| Crystal | System | Theory | Remark | NQCC C_Q for Ga-71 [MHz] | Electric field gradient asymmetry parameter |
|---|---|---|---|---|---|
| amorphous InGaZnO₄ | Ga atom (neighbours O at 1.84, 1.90, 1.96, 2.00 and 2.07 Å; nearest metal Zn at 2.94 Å; 2.48 Å from the defect) at interstitial H (charge +1; as a hydroxyl; nearest metals Ga at 2.5 Å, Zn at 2.6 Å, Zn at 2.7 Å, In at 2.7 Å and Zn at 3.1 Å) | LAK on r2SCAN geometries | such values missed their lab check; a learned potential made the glass | -12.4 | 0.59 |